Computed values

Compound; Space group; System; Functional; Remark; Electron affinity [eV]
HfS2Cl2; -; Te substituting for Cl in a sheet, 1 in 12; HSE06 hybrid DFT; doubtful; 4.99
Mg2HgZn2Se5; R3m; (11-20) surface, 8.3 Å film; DFT (PBEsol); -; 4.12
CuHgIS; #33; (010) face, 8.3 Å thin film; HSE06 hybrid DFT; -; 3.86
BaN2Zr; #129; (100) face, 8.3 Å thin film; DFT-LDA; -; 1.58